DFT results

Be3Si3B2As8 (P-4, no. 81), H in an interstitial position / r²SCAN+rVV10, against HSE06's band edges / defect's donor level, below the conduction-band bottom: 1.12 eV / defect's acceptor level, above the valence-band top: 0.36 eV / defect's deepest level, from the nearer band edge: 0.36 eV / formation energy of interstitial H⁺ at the valence-band top: 1.75 eV
Hf3TaC4 (Pm-3m, no. 221) / r²SCAN / shear modulus: 215 GPa / Young's modulus: 510 GPa
Ta4AsSe (P4mm) / r²SCAN+rVV10 / net magnetic moment: 0.00 μB per atom
SrCaTb2Co2Ru2Si4 (P2221, no. 17) / r²SCAN (remark: 4f moments left out) / net magnetic moment: 0.05 μB per atom
Zr4Ti7SbO24 (P1, no. 1) / r²SCAN / bulk modulus: 166 GPa
BeCN2 (I4122, no. 98) / r²SCAN / formation energy: -0.17 eV per atom
YThSi2(221) surface (C2/c, no. 15) / r²SCAN / work function: 3.44 eV
GdAg8Hg15ZnB7Se32 (P1, no. 1) / r²SCAN+rVV10 / shear modulus: 12 GPa / Young's modulus: 34 GPa
IrAg27Al4 (Pm-3m, no. 221) / r²SCAN / net magnetic moment: 0.00 μB per atom
HfZrN2 (R-3m, no. 166), non-spin-polarized / r²SCAN / density: 10.44 g/cm³ / cohesive energy: 7.33 eV/atom / states at Fermi level: 0.309 per eV per atom
Cs4La3YSe8 (R-3m, no. 166) / r²SCAN / density: 4.88 g/cm³ / energy above competing phases: 7 meV/atom / cohesive energy: 4.50 eV/atom
ScTiN (F-43m, no. 216) / r²SCAN / bulk modulus: 128 GPa
monoclinic tungsten dioxide / r²SCAN+U / bulk modulus: 238 GPa
ScMn6Sn6 (P6/mmm, no. 191) / r²SCAN / volume: 18.7 Å³ per atom
BaAl2ZrO6 (P-1, no. 2) / r²SCAN / volume: 14.1 Å³ per atom
SrCu2Si (P63/mmc) / r²SCAN / spin polarisation of the current, negative for the minority spin: 0.00 % / lowest plasma frequency of any direction: 3.23 eV / highest plasma frequency of any direction: 5.68 eV / resistivity times mean free path: 15.9 10⁻¹⁶ Ω m² / resistivity times mean free path, along the best axis: 13.0 10⁻¹⁶ Ω m² / resistivity times mean free path, along the worst axis: 28.6 10⁻¹⁶ Ω m²
BaTeSe (Cc, no. 9) / HSE / theoretical band gap: 1.25 eV
Sc2Co3Ga (P63/mmc), (0001) surface / RPBE / adsorption energy of whole N2 in RPBE: -1.14 eV
V10Ge5C6 (P-6m2, no. 187) / r²SCAN / density: 6.48 g/cm³ / energy above competing phases: 38 meV/atom / cohesive energy: 5.80 eV/atom / states at Fermi level: 0.65 per eV per atom
Ba5BiSc2O7 (P4/mmm, no. 123) / r²SCAN / theoretical band gap: 0.00 eV
Sc4Pt3Sn (P4/mmm, no. 123) / r²SCAN / net magnetic moment: 0.00 μB per atom
Zr7Pb2C6 (R-3m, no. 166) / r²SCAN / density: 7.63 g/cm³ / energy above competing phases: 51 meV/atom / cohesive energy: 6.92 eV/atom / states at Fermi level: 0.30 per eV per atom
CoPd9 (P4/mmm, no. 123) / r²SCAN / volume: 14.6 Å³ per atom
PdSeS (P21/c), interstitial H / r²SCAN+rVV10, against HSE06's band edges / defect's donor level, below the conduction-band bottom: 0.41 eV / defect's acceptor level, above the valence-band top: 0.42 eV / defect's deepest level, from the nearer band edge: 0.41 eV / formation energy of interstitial H⁺ at the valence-band top: 0.93 eV
Fe2CoPt (P4/mmm, no. 123), neutral missing Fe atom, Fe-rich growth conditions / r²SCAN / formation energy: 1.71 eV
ZnBe4S5 (I-4, no. 82) / HISS / theoretical band gap by HISS: 4.66 eV / theoretical excess of the least direct gap over the band gap by HISS: 0.49 eV
Fe2RhBO6 (Pna21, no. 33) / r²SCAN+U / formation energy: -1.75 eV per atom
SrAuAl(11-22) surface (P-6m2, no. 187) / r²SCAN / surface energy: 0.78 J/m²
(NH4)2C2O4·H2O (Pba2, no. 32) / r²SCAN+rVV10 / theoretical band gap: 3.64 eV
CsRbLiGaAs2(001) surface (C2/m, no. 12) / r²SCAN+rVV10 / semilocal ionisation energy: 1.55 eV / semilocal electron affinity: 0.19 eV
RbBaScWO6 (F-43m, no. 216) / r²SCAN / net magnetic moment: 0.00 μB per atom
Rh5IrSe8 (P2) / r²SCAN / volume: 18.6 Å³ per atom